First-principles data

- Ir-Al compound IrAl (Pm-3m), interstitial N ($\mathrm{N_{i}}$) diffusion, N$_2$ pressure of 1 bar, dilute limit assumed, compound phases excluded: PBEsol + harmonic transition-state theory on rescaled r²SCAN geometries and vibrations (remark: not checked against measurements; the real crystal is probably full of vacancies, unlike this ideal one) common logarithm of the permeability coefficient in atoms per metre per second at 100 °C -29.3, common logarithm of the permeability coefficient in atoms per metre per second at 400 °C -8.0, common logarithm of the permeability coefficient in atoms per metre per second at 800 °C 1.9
- BH$_2$(PH$_3$) + H⁻ channel of DEA to gaseous BH$_3$(PH$_3$): ωB97M-V//ωB97X-D3(BJ) (remark: not checked against measurements) thermochemical onset at 0 K 3.18 eV
- polar orthorhombic (Pca21) Hf0.5Zr0.5O2 with Gd on 6.25% of the cation sites and Ta on 6.25% of the cation sites, stress-free, one quasi-random Hf14Zr14Gd2Ta2O64 cell, uniform polarization reversal with the polar and spacer layers swapping roles: HSE06 on r²SCAN+rVV10 geometries (remark: not checked against measurements; may be too low, as this method's own top may lie elsewhere; another path to the same state is lower) energy barrier to polarisation reversal, ΔE$_b$ 35.6 meV per formula unit
- a-In–Ga–Zn–O with cation ratio In:Ga:Zn = 3:1:2, O atom (bonded to 1 In, 2 Ga and 1 Zn; to 2 In and 2 Zn without the defect; 2.40 Å from the defect) at interstitial H (charge -1; as H on metal; nearest metals Zn at 1.8 Å, In at 1.9 Å, Zn at 2.5 Å, In at 2.7 Å and Ga at 3.3 Å): r2SCAN (remark: not checked against measurements; a learned potential made the glass; usually not the lowest form at this charge; includes a lasting rearrangement of the glass; without the cell's charged background, about 0.2 eV higher per unit of positive charge; with the core hole its sign may differ) initial-state ΔBE(O 1s) vs. the O mean in the defect-free film -0.07 eV, defect-induced initial-state shift in the O 1s binding energy of the same atom -0.20 eV